We ran TPSS on a neutral vacant Pd site in trigonal palladium sulfide (space group P-3m1) (in-plane strain: +2% biaxial, plane: (0001), cell size: 36 atoms, μ_Pd at the Pd-rich limit) (remark: doubtful: it includes the strain energy of another functional's geometry) and found that its formation energy is 0.0 eV.

When a neutral vacant Mo site (site 4 of 4) in trigonal ordered MoS1.25Se0.75 (space group P3m1) (36-atom supercell, elemental reference states) is calculated with LDA (remark: doubtful: it includes the strain energy of another functional's geometry), the formation energy is 5.9 eV.